DFT results

YAu$_{3}$Ga [Pnma]
functional: r²SCAN
resistivity times mean free path along worst axis: 21.0 ×10⁻¹⁶ Ω m²

AuZn$_{5}$ [Cm]
functional: r²SCAN
mean Bader charge (Au): -0.72 e
mean Bader charge (Zn): 0.14 e

Ta$_{5}$Ru$_{6}$Ge [Immm]
functional: r²SCAN
shear modulus: 95.0 GPa
Young's modulus: 255 GPa
Poisson ratio: 0.34
density: 14.3 g/cm³
hydrostatic bulk modulus: 267 GPa
universal anisotropy index: 0.13

AuAsSe [Pca2$_{1}$]
functional: r2SCAN+rVV10
elastic constant (C44): 40.7 GPa
elastic constant (C55): 9.8 GPa
elastic constant (C66): 5.6 GPa